DFT results

Formula, Symmetry, Case, Theory, Remark, Result
rutile SnO2, -, "Mg atom occupying a Sn lattice site, charge -1, spin 1/2, about Cs symmetry, nucleus: Sn with 6 O at 1.99 to 2.17 Å, 2.17 Å from the atom with the most spin", DD-PBE0 on HSE06 geometries, -, net spin within the atom's Voronoi cell -0.006 electrons
"aqueous reaction Si(NHSiH3)2(OH)-NHSiH3 + OH⁻ (Si–N scission, SiN_x cluster model)", -, "3 additional explicit waters, etchant concentration 1 mol/L, associative mechanism, alternative to the lowest-energy path located", ωB97M-V/SMD//B3LYP-D4, this method missed its lab check; ωB97M-V's Si-N barriers are far below those from measured etch rates, maximum Gibbs energy rise from the reactants or any minimum to a later transition state at 25 °C 60.6 kJ/mol
monoclinic HfO2, P21/c, "P on O's site, on the O site with 3 Hf neighbours at a mean 2.08 Å, net spin 0 μB at charge +7 and 1 μB at charge +6", HSE06 hybrid DFT, it has rearranged away from the named sites; one charge is never the lowest (negative U); an unsure charge correction, "generalized coordinate change ΔQ, charge states +7/+6 3.86 amu^½ Å; largest atom displacement on changing charge state, +7/+6 0.52 Å"
a-InGaZnO (In:Ga:Zn = 2:1:1), -, "O atom (bonded to 2 Ga and 1 Zn; to 1 In, 1 Ga and 1 Zn without the defect; 1.57 Å from the defect) at an O vacancy (charge +2; the missing O was bonded to 1 In, 2 Ga and 1 Zn; nearest metals Ga at 2.1 Å, Ga at 2.2 Å, In at 2.7 Å, Ga at 3.0 Å and Zn at 3.1 Å)", r2SCAN meta-GGA, such values missed their lab check; a learned potential made the glass; includes a lasting rearrangement of the glass, ¹⁷O quadrupole coupling constant (C_Q) -5.59 MHz; electric field gradient asymmetry parameter 0.47
Rh, No. 225, "freestanding 0.76 nm (100) film, 4 atomic layers thick, top surface covered by an ordered chlorine overlayer at 6.9 atoms nm⁻², T = 300 K, current ∥ [001]", PBEsol on rescaled r2SCAN geometries, not checked against measurements, ballistic Landauer conductance per width 15.0 G₀/nm; ballistic conductance per unit cross-sectional area 1.54 ×10¹⁵ S/m²; ratio of ballistic conductance per cross-sectional area to that of the bulk 0.643; σ/σ_bulk (same constant τ) 0.371
bare Ru(0001), -, "reaction Ru(PhEt)(Et-chd) → Ru(PhEt)* + Et-chd* (Ru(PhEt)(Et-chd) = (1-ethyl-1,4-cyclohexadiene)(ethylbenzene)ruthenium) at a full inhibitor layer of ethanol (bound by EtOH → C2H5O* + ½ H2; 5.7 per nm²), 1.57 nm² cell, gas at 10 Pa", transition-state theory on rev-vdW-DF2//r2SCAN+rVV10, "not checked against measurements; from a constrained structure, not a true saddle; the final products' energy is unknown; the inhibitors move aside, over an unknown barrier; with estimated vibrations", "log10 of the net rate per site in s⁻¹ at 150 °C, ignoring competing reactions -56.2; log10 of the net rate per site in s⁻¹ at 250 °C, ignoring competing reactions -45.5; log10 of the net rate per site in s⁻¹ at 350 °C, ignoring competing reactions -38.2"
an isolated pair of neutral Be and In atoms, -, "lowest electronic state found, relative to the separate atoms", scalar-relativistic ωB97M-V, not checked against measurements, pair interaction energy at an interatomic distance of 0.9 Å 62.68 eV; pair interaction energy at an interatomic distance of 1 Å 41.12 eV; pair interaction energy at an interatomic distance of 1.1 Å 27.83 eV; pair interaction energy at an interatomic distance of 1.2 Å 19.25 eV; pair interaction energy at an interatomic distance of 1.3 Å 13.48 eV; pair interaction energy at an interatomic distance of 1.4 Å 9.484 eV
Fe + I system (two neutral atoms in free space), -, "lowest state found, E(AB) − E(A) − E(B)", scalar-relativistic PBE0, not checked against measurements, pair interaction energy at an interatomic distance of 0.3 Å 8567.4 eV; pair interaction energy at an interatomic distance of 0.35 Å 5789.7 eV; pair interaction energy at an interatomic distance of 0.4 Å 4055.1 eV; pair interaction energy at an interatomic distance of 0.45 Å 2918.5 eV; pair interaction energy at an interatomic distance of 0.5 Å 2095.5 eV; pair interaction energy at an interatomic distance of 0.6 Å 1124.1 eV
Ir(111) with a quarter monolayer of O adsorbed at fcc hollows in a (2×2) pattern, -, "Cl atom (in ClHSi; bonded to Si, and to Ir of the surface) of reacted SiH2Cl2 (split into ClHSi (on Ir and O), OH (with O from the slab, with no bond to the surface) and Cl (on Ir)), adsorbed at a surface density of 0.98 × 10¹⁴ per cm²", r2SCAN ΔSCF on r2SCAN+rVV10 geometries, "its lab check passed, but had no case like this; other products may be lower", Cl 2p3/2 core-level binding energy relative to EF (calibrated against one experimental peak) 198.67 eV
"indium zinc oxide (amorphous, 1 In per 5 Zn)", -, "O atom (neighbours Zn at 1.97 Å (which has 3 O), Zn at 1.97 Å (4 O), Zn at 2.11 Å (4 O), In at 2.15 Å (5 O); 3.37 Å from the defect) at an O vacancy (charge +1; the missing O was bonded to 1 In and 3 Zn; nearest metals Zn at 1.7 Å, Zn at 2.3 Å, Zn at 2.4 Å, In at 2.6 Å and Zn at 3.3 Å)", HSE06 on r2SCAN geometries, a learned potential made the glass; this form is never the stable one in HSE06, spin-up minus spin-down s-electron count in the atomic PAW sphere 0.006 electrons; p component of the local spin magnetization in the PAW sphere 0.066 electrons
gas-phase reaction BiCl → Bi + Cl, -, -, a collision-limit estimate on ωB97M(2)//PBE0-D3(BJ), not checked against measurements; spin-orbit coupling is treated only roughly, log10 of the upper-bound first-order rate constant (s⁻¹) in the high-pressure limit at 200 °C -17.2; log10 of the upper-bound first-order rate constant (s⁻¹) in the high-pressure limit at 300 °C -11.6; log10 of the upper-bound first-order rate constant (s⁻¹) in the high-pressure limit at 400 °C -7.6
hydrogenated amorphous silicon carbide (SiC:H) with 42% H (modelled as Si40C44H60), -, "one N2 molecule, at one cell's lowest site, centred 2.08 Å from the nearest atom of the undisturbed glass, closest contact N to H 2.01 Å", r2SCAN+rVV10, not checked against measurements; the glass is a bond-switching model, energy of solution from the gas phase (negative if energetically favourable) 0.31 eV; solution-energy zero-point correction ΔE_ZPE 0.05 eV